Simulation summary

uncovered (111) face of copper, F atom (bonded to Hf, and to Cu of the surface; one of 2 alike) of intact adsorbed HfF4, θ = 1.14 nm⁻² by r2SCAN+rVV10 → bond length d(F-Hf) 1.99 Å, F(adsorbate)-Cu(surface) bond distance 2.15 Å, z coordinate relative to the highest non-hydrogen atom of the slab without adsorbate 2.2 Å
fluorinated monoclinic HfO2(-111), with 18.3 F per nm², surface F atom (bonded to Hf; 0.5 Å below the adsorbate-free surface's top heavy atom) beside intact adsorbed MeOH, coverage 0.76 per nm² by r2SCAN+rVV10 (remark: the surface is metastable, as it has a lower form; a bond of the surface opens) → bond length d(F-Hf) 1.91 Å